ordered Sc$_{0.5}$In$_{0.25}$Ga$_{0.25}$N in Ima2, at 2.5 GPa / hybrid DFT (HSE06) / computed energy band gap: 3.0 eV
WMo2Te6 in C2/m, +2.4% biaxial strain in the (001) plane / HISS / computed energy band gap: 0.0 eV